{"formula": "As segregated at the Σ5 (310)[001] symmetric tilt grain boundary in bcc Mo", "case": "0.78 nm² per solute atom", "xc": "PBEsol", "remark": "only its sign in r2SCAN was checked against measurements", "Δ(2γ_int) per solute atom in the Rice-Wang model, solute at its most stable site on either fracture surface (negative = embrittling) [eV]": -2.18}
{"formula": "Ta substituting for Ir at the Σ5 (310)[001] symmetric tilt grain boundary in IrAl with the CsCl structure", "case": "0.85 nm² per solute atom", "xc": "PBEsol", "remark": "not checked against measurements", "Δ(2γ_int) per solute atom in the Rice-Wang model, solute at its most stable site on either fracture surface (negative = embrittling) [eV]": 0.16}